DFT results

HLE17 run on In₂TeS₄ (I4/m, tetragonal), neutral V_{Te} defect, 28-atom simulation cell (remark: doubtful: the moment doesn't fit the electron count, so bands are partly filled on this k-mesh) finished: total spin magnetic moment of the cell = 0.984 μB, maximum local spin moment = 0.255 μB
PBEsol run on Mg₂Co₂Ge (C2/m, monoclinic), As_{Ge} defect, substituted fraction x = 1/6 (remark: doubtful) finished: total spin magnetic moment of the cell = 0.000 μB, maximum local spin moment = 0.000 μB, spin polarization around the Fermi energy = 0.63 %